Calculated properties

Q: What does r2SCAN + T-matrix and Boltzmann transport give for Pt in an interstitial position in Ge (germanium) (neutral charge state) (remark: this method missed its lab check)?
A: The lattice thermal conductivity at 300 K (1e17 defects/cm³) is 60.1 W/(m K), the lattice thermal conductivity at 300 K (1e18 defects/cm³) is 58.2 W/(m K), the lattice thermal conductivity at 300 K (1e19 defects/cm³) is 49.5 W/(m K), the lattice thermal conductivity at 300 K (1e20 defects/cm³) is 27.8 W/(m K) and the lattice thermal conductivity at 300 K (1e21 defects/cm³) is 9.49 W/(m K).

Q: What does dielectric-dependent r2SCAN hybrid on r2SCAN geometries give for the C vacancy at the C-core 90° Shockley partial in SiC (silicon carbide) (F$\bar{4}$3m) (Burgers vector 1/6⟨112⟩, line along ⟨110⟩, glide plane (111), core structure: glide set, with the double-period reconstruction, one defect per 12.3 Å of line) (remark: the same calculation in r2SCAN missed its lab check in Si)?
A: The binding energy to the dislocation (positive if they attract, Fermi level at mid-gap, charge 0 at the core and +2 in the bulk) is 2.47 eV.